Calculated properties

Crystal; Symmetry; Functional; Result; lab value
MnCoGe; P6_3mc; DFT-r2SCAN; "ρ 8.05 g/cc; cohesive energy 4.12 eV atom⁻¹; density of states at the Fermi energy 0.295 per eV per atom"; -
Sr2LaSi; P4_2/n; DFT-r2SCAN; "ρ 3.91 g/cc; E_hull (compound itself excluded from the hull) 94 meV per atom; cohesive energy 3.37 eV atom⁻¹; density of states at the Fermi energy 0.37 per eV per atom"; -
LaCo2AlO5; P4/n; r2SCAN+U; "ρ 5.51 g/cc; E_hull (compound itself excluded from the hull) 197 meV per atom"; -
WAsO4; P-1; r2SCAN+rVV10; "ρ 6.12 g/cc; E_hull (compound itself excluded from the hull) 42 meV per atom; cohesive energy 5.68 eV atom⁻¹; density of states at the Fermi energy 0.05 per eV per atom"; -
Y4CN2; P4_122; r2SCAN+rVV10; "ρ 5.26 g/cc; E_hull (compound itself excluded from the hull) 45 meV per atom; cohesive energy 6.25 eV atom⁻¹; density of states at the Fermi energy 0.26 per eV per atom"; -
Sc4GeSe3; I4/mmm; DFT-r2SCAN; "ρ 4.94 g/cc; E_hull (compound itself excluded from the hull) -3 meV per atom; density of states at the Fermi energy 0.41 per eV per atom"; -
AuRuF7; P21/c; r2SCAN+rVV10; "ρ 5.54 g/cc; E_hull (compound itself excluded from the hull) 9 meV per atom"; -
Ti2VCoZnSi; Pmmn; DFT-r2SCAN; "ρ 5.93 g/cc; E_hull (compound itself excluded from the hull) 100 meV per atom; cohesive energy 4.59 eV atom⁻¹; density of states at the Fermi energy 0.59 per eV per atom"; -
BaLa2Ge5; Fdd2; DFT-HSE06; "ρ 6.08 g/cc; E_hull (compound itself excluded from the hull) 52 meV per atom"; -
V2ZnSi3; C2; DFT-r2SCAN; "ρ 5.43 g/cc; E_hull (compound itself excluded from the hull) 61 meV per atom; cohesive energy 4.49 eV atom⁻¹; density of states at the Fermi energy 0.51 per eV per atom"; -
In2C; P2; DFT-r2SCAN; "ρ 6.21 g/cc; cohesive energy 4.12 eV atom⁻¹; density of states at the Fermi energy 0.30 per eV per atom"; -
AuSbS3; P2_1/m; r2SCAN+rVV10; "ρ 5.74 g/cc; E_hull (compound itself excluded from the hull) 84 meV per atom; cohesive energy 3.28 eV atom⁻¹"; -
NiZr2O5; P2/m; r2SCAN+U; "ρ 5.12 g/cc; E_hull (compound itself excluded from the hull) 193 meV per atom"; -
Lu4V4GeSi3; Amm2; DFT-r2SCAN; "ρ 8.20 g/cc; E_hull (compound itself excluded from the hull) 89 meV per atom; cohesive energy 5.08 eV atom⁻¹; density of states at the Fermi energy 0.75 per eV per atom"; -
MnTiTe2; Pmmn; r2SCAN+rVV10; "ρ 6.32 g/cc; E_hull (compound itself excluded from the hull) 46 meV per atom; cohesive energy 4.00 eV atom⁻¹; density of states at the Fermi energy 0.33 per eV per atom"; -
Ir2SiO7; P2; r2SCAN+rVV10; "ρ 7.63 g/cc; E_hull (compound itself excluded from the hull) 74 meV per atom; cohesive energy 5.44 eV atom⁻¹; density of states at the Fermi energy 0.35 per eV per atom"; -
MoTe; R-3; r2SCAN+rVV10; "ρ 6.99 g/cc; E_hull (compound itself excluded from the hull) 6 meV per atom; cohesive energy 4.50 eV atom⁻¹; density of states at the Fermi energy 0.42 per eV per atom"; -
Sc2TiSnO6; Ibca; r2SCAN+rVV10; "ρ 4.70 g/cc; E_hull (compound itself excluded from the hull) 218 meV per atom; cohesive energy 6.44 eV atom⁻¹"; -
LaNi2O3(NO2); I-42m; r2SCAN+U; "ρ 4.61 g/cc; E_hull (compound itself excluded from the hull) 210 meV per atom"; -
Hf5Nb3; Pmma; DFT-PBEsol; "ρ 12.10 g/cc; density of states at the Fermi energy 0.97 per eV per atom"; -
Sc2VTe4; Cm; r2SCAN+rVV10; "ρ 5.63 g/cc; E_hull (compound itself excluded from the hull) 11 meV per atom; cohesive energy 4.54 eV atom⁻¹"; -
SmSF; Cmme; r2SCAN+rVV10; ρ 4.88 g/cc; SmSF (tetragonal PbFCl type, P4/nmm): density 6.49 g/cm³ (X-ray density)
Zn3SnSe5; Pmma; r2SCAN+rVV10; "ρ 5.27 g/cc; E_hull (compound itself excluded from the hull) 118 meV per atom; cohesive energy 3.03 eV atom⁻¹"; -
La2Ge2VN5; P-4; DFT-r2SCAN; "ρ 5.38 g/cc; E_hull (compound itself excluded from the hull) 132 meV per atom; cohesive energy 5.38 eV atom⁻¹"; -